Computed values

Crystal; Case; Functional; Remark; eQV_zz/h at the ⁷⁵As nucleus [MHz]
ZB GaAs; nearest-neighbor Ga_As–B_Ga pair, charge -1, spin 1/2, about Cs symmetry, nucleus: As with 4 Ga at 2.45 to 2.46 Å, 4.1 Å from the atom with the most spin, mean of 2 alike; r²SCAN on HSE06 geometries; rough, as it's sensitive to the k-mesh; -15.4